Calculated properties

Within rev-vdW-DF2, a sheet of monoclinic InSbS4 (P2/m) (2 layers) is found to have an ionisation energy of 6.5 eV.

a (1 1 0)-oriented cubic Cs2RbFeF6 surface (Fm-3m) (9.7 Å film) was studied in HISS, where its ionisation energy equals 8.3 eV.

a (11-20)-oriented trigonal Rb2LiAlF6 surface (P-3m1) (8.8 Å film) was studied in r2SCAN+SOC, where its ionisation energy equals 7.6 eV.

a (1 0 0)-oriented tetragonal TiMnO4 surface (I-4m2) (7.4 Å film) was studied in HSE06, where its ionisation energy equals 7.9 eV.